Task: estimate the RPBE on rescaled r2SCAN geometries result for (10-10) cleavage with P replacing N atoms at the fracture plane in tantalum nitride (P-6m2, #187) (WC-type, P at 2.95 atoms/nm² (1 per 4 primitive cells of the plane), neutral cell, cleavage between planes 1.70 Å apart, N outermost on one fracture face and Ta on the other) (remark: not checked against measurements; may be of another magnetic state; the guest affects this cut only indirectly).
Answer: rigid ΔW_sep per P atom (doped minus pure crystal) -0.88 eV, critical stress σc for rigid cleavage, estimated at the r²SCAN peak-stress opening 52.2 GPa and estimated change in peak cohesive stress (σ_max − σ_max,pure)/σ_max,pure at the r2SCAN peak-traction opening -5.6 %